formula  symmetry  system  method  remark  result
Ir3Si2  Pnma  (201) surface  DFT-r2SCAN  -  γ_surf 1.69 J m-2
NaNbO2F2  P21/c  (100) surface  band alignment (HSE06, as a correction to r2SCAN+rVV10)  -  HSE06 min(CBO, VBO) vs. InP 0.96 eV; HSE06 valence band offset (hole barrier) from InP at the most stable surface 2.67 eV; conduction-band discontinuity with respect to InP (HSE06 hybrid functional, lowest-energy surface) 0.96 eV
VS3  P-1  no spin  r2SCAN+rVV10  -  formation energy -0.74 eV per atom
PdB₂O₄  I4̄2d  -  a search for hops corrected in HSE06 (with a learned potential, which alone relaxed some or all structures)  here with no correction for the supercell's size  Em(V_O) along the lowest-barrier path (HSE06) 1.69 eV
Pt₃Ni₂Sr (101̄1)  P6/mmm  -  DFT-r2SCAN  -  γ_surf 1.73 J m-2
Ti3Pb  P63/mmc  -  DFT-r2SCAN  -  Wulff shape elongation 1.18; degree of flatness of the equilibrium particle shape 1; percentage of total facet area from the dominant form in the equilibrium morphology 46.8 %; Wulff-averaged surface energy 1.35 J m-2; 5 nm particle formation energy 0.067 eV per atom; Wulff shape sphericity Ψ 0.94
post-perovskite PtCaO₃ (130)  -  -  DFT-r2SCAN  -  γ_surf 1.44 J m-2
Ca₂Si₂AsP₃  C2  -  DFT-HSE06  -  total magnetic moment per atom 0.00 μB/atom
PdRb₂Se₂  Immm  -  r2SCAN+rVV10  -  total magnetic moment per atom 0.00 μB/atom
perovskite-type Rh₃SmB  -  -  DFT-r2SCAN  -  G 87 GPa; tensile modulus 227 GPa
WVAsP (101)  Pmn2₁  -  PET-MAD, on structures that it relaxed and DFT didn't  on the As side of (101), with the saddle 0.22 eV below the gas  dissociative adsorption barrier of gas-phase H₂O (MLIP, on MLIP-relaxed structures) 0.00 eV
ZrBeSi  P63/mmc  (11-24) surface  DFT-r2SCAN  -  workfunction 4.19 eV
BiSb₃Te₆  R3̄m  Brᵢ defect  r2SCAN+rVV10, against HSE06's band edges  -  donor ionization energy 0.41 eV; acceptor ionisation energy (EA − EV) 0.12 eV; energy separation between the deepest defect level and the nearest band edge 0.12 eV
Mo2Fe3Si  P63/mmc  (0001) surface, slab: large  learned potential, on a structure that it relaxed and DFT didn't  -  MLIP adsorption energy of O (MLIP-relaxed structure, no DFT relaxation) -1.023 eV
alpha-Sr₂CuB₂O₆  -  -  r2SCAN, with faces that a learned potential relaxed and DFT didn't  -  5 nm particle formation energy from slabs optimized with a machine learning potential rather than DFT -2.527 eV per atom
Ni5ZrO4(BO3)2  Pmc21  -  r2SCAN+U  the magnetic order is undecided  total magnetic moment per atom 0.11 μB/atom